Computed values

Within ωB97M-V without VV10//ωB97X-D3(BJ), gaseous SnCl4(OH2) (name: aquatetrachlorotin) (remark: not checked against measurements) is found to have a mean static electronic polarizability of 15.1 Å³.
Within ωB97M-V without VV10//ωB97X-D3(BJ), gaseous WF4(OH) (name: tetrafluoro(hydroxo)tungsten) (remark: not checked against measurements) is found to have a mean static electronic polarizability of 6.86 Å³.
gaseous CN (name: cyano radical) was studied in ωB97M-V without VV10//ωB97X-D3(BJ) (remark: not checked against measurements), where its mean static electronic polarizability equals 3.26 Å³.
Within ωB97M-V without VV10//ωB97X-D3(BJ), gaseous AsBr (name: arsenic monobromide) (remark: not checked against measurements) is found to have a mean static electronic polarizability of 7.98 Å³.
gaseous ZrF2(OH)2 (name: difluorodihydroxozirconium) was studied in ωB97M-V without VV10//ωB97X-D3(BJ) (remark: not checked against measurements), where its mean static electronic polarizability equals 6.75 Å³.
Within ωB97M-V without VV10//ωB97X-D3(BJ), gaseous RuMe(CO) (name: carbonyl(methyl)ruthenium) (remark: not checked against measurements) is found to have a mean static electronic polarizability of 10.2 Å³.
gaseous Ge(O)H2 (name: dihydridooxogermanium) was studied in ωB97M-V without VV10//ωB97X-D3(BJ) (remark: not checked against measurements), where its mean static electronic polarizability equals 5.10 Å³.
gaseous ZrF (name: zirconium monofluoride) was studied in ωB97M-V without VV10//ωB97X-D3(BJ) (remark: not checked against measurements; a ground state's spin is unsure), where its mean static electronic polarizability equals 15.3 Å³.